Calculated properties

According to r2SCAN+rVV10, a free-standing (001) film of 5 cation layers cut from θ (C2/m) Al2O3 (indexed on a 11.8 × 2.9 × 5.6 Å cell, bare) (remark: this method missed its lab check) has a Δd_1,2/d_bulk (cation layers counted from the higher-vacuum-level face) of 1.1 %, a Δd_2,3/d_bulk (cation layers counted from the higher-vacuum-level face) of 1.6 %, a Δd_3,4/d_bulk (cation layers counted from the higher-vacuum-level face) of -1.2 % and a Δd_4,5/d_bulk (cation layers counted from the higher-vacuum-level face) of -0.1 %.